With HSE06 on r2SCAN geometries, we obtain for Ar interstitial at the 90° Shockley partial dislocation in elemental silicon (Fd-3m, cubic) (Burgers vector 1/6⟨112⟩, line along ⟨110⟩, glide plane (111), core structure: glide set, with the double-period reconstruction, one defect per 15.4 Å of line) (remark: the same calculation in r2SCAN missed its lab check) a binding energy to the dislocation in charge state 0 (positive = attractive) of 2.99 eV.

With DD-r2SCAN, we obtain for S replacing O in zinc monoxide (N↑ − N↓ equivalent to 0 μB at q = +2 and 1 μB at q = +1) (remark: one charge is never the lowest (negative U); one vibration describes it poorly; from an extrapolated curve; such barriers missed their lab check, and real ones can be far lower) a classical electron capture barrier at charge +2 from the configuration coordinate diagram of 0.02 eV, an activation barrier for capture of an electron at charge +2, Marcus model of 0.01 eV and a Marcus-theory energy barrier to hole capture, initial charge +1 of 0.39 eV.

Calculations on Ag on Ta's site in ferroelectric LiTaO3 (R3c) with HSE06 (remark: less sure for a partly filled d or f shell; a charge may not be stable; the host's gap is unsure) yield a (-1/0) level relative to the valence band maximum of 1.63 eV, a (-1/0) level's depth below the conduction band minimum of 3.80 eV, a (-2/-1) level relative to the valence band maximum of 1.79 eV and a (-2/-1) level's depth below the conduction band minimum of 3.63 eV.

With r²SCAN, we obtain for a Si dangling bond (backed by two Si and one Ge, a centre of the Pb family) near the interface of SiO2 on Si0.75Ge0.25(001) strained to Si (0.9 Å into the Si0.75Ge0.25 from interface 1, total charge 0, reaction: Si-H + H2S → Si-SH + H2) (remark: one path at one site in one model; the products have a lower arrangement; not checked against measurements) an E_final − [E(isolated neutral passivated site) + E(H2S, gas)] of 0.87 eV.

With PBE0-D3(BJ)//ωB97X-D3(BJ), we obtain for the reaction MoBr4(g) + SiH3N(CH3)2(g) → Mo(N(CH3)2)Br3(g) + SiH3Br(g) (ligand exchange) (remark: not checked against measurements) a 298 K reaction enthalpy of -24.3 kJ/mol.

Calculations on Ba on Hf's site next to a vacancy of O in monoclinic HfO2 (P21/c) (charge -3, spin 1/2, on the O site with 3 Hf at a mean 2.08 Å, about C1 symmetry, nucleus: Hf with 7 O at 2.11 to 2.24 Å, 3.23 Å from the atom with the most spin) with HSE06 (remark: hardly checked against measurements for such a metal; the orbital term is left out, and may be large; the isotropic part lacks core polarization) yield an isotropic hyperfine coupling constant of ¹⁷⁷Hf of -10.9 MHz and a ¹⁷⁷Hf dipolar HFC A_dip (A∥ = A_iso + 2A_dip) of 4.51 MHz.

Calculations on a C atom (in a molecule with no bond to the surface; bonded to 3 H and C; one of 3 alike) of intact adsorbed dicobalt hexacarbonyl tert-butylacetylene on OH-terminated α-cristobalite SiO2(101) bearing 4.9 single Si–OH groups per square nanometer (at a coverage of 0.61/nm²) with PBEsol ΔSCF on r2SCAN+rVV10 geometries (remark: not checked against measurements) yield a core-level C 1s binding-energy shift (relative to C bonded to 3 H and C in gaseous CCTBA) of -0.67 eV.

Calculations on solid Ba(C11H14F6NO3)2 (C11H14F6NO3 has SMILES CCOCCOCCN=C(C=C([O-])C(F)(F)F)C(F)(F)F) (molecular solid, SG P21, 4 f.u./primitive cell) with rev-vdW-DF2 yield a density ρ of 1.817 g cm⁻³ and a cell edge length parallel to the unique axis of 14.542 Å.

With HSE06, we obtain for Nb on Al's site in Al7BN8 (Cm) (an ordered alloy, on the 4b site with 4 N neighbours at a mean 1.90 Å) (remark: the carriers may be the host's own; a charge may not be stable) a q_min (lowest stable charge state) of -2 e.

Calculations on tetragonal (P42/nmc) ZrO2 with Sc on 6.25% of the cation sites and W on 3.12% of the cation sites (stress-free, one quasi-random Zr29Sc2WO64 cell) with HSE06 on r2SCAN+rVV10 geometries (remark: the same calculation in r2SCAN+rVV10 missed its lab check) yield an energy above the polar orthorhombic phase (Pca2_1) of 26.3 meV per formula unit.

With binary-encounter-Bethe (BEB) theory on Hartree-Fock orbitals with an ωB97M-V threshold, we obtain for gaseous SiH3(OPh) (name: (phenoxy)silane) (remark: this method missed its lab check) a peak total electron-impact ionisation cross-section of 17.3 Å².

With r²SCAN, we obtain for an additional B atom in a-TaN (in one cell, at the highest saddle of the easiest endless path, with nearby atoms N 2.03, Ta 2.08, Ta 2.13, Ta 2.26, Ta 2.27, Ta 2.28, Ta 2.53 Å away, without zero-point energy) (remark: not checked against measurements; a most stable site has a host atom moved to another place, and a lower one may have been missed; for H in metallic glasses such barriers are mostly above the measured ones; a learned potential made the glass) a diffusivity activation energy (E_a) of 3.69 eV.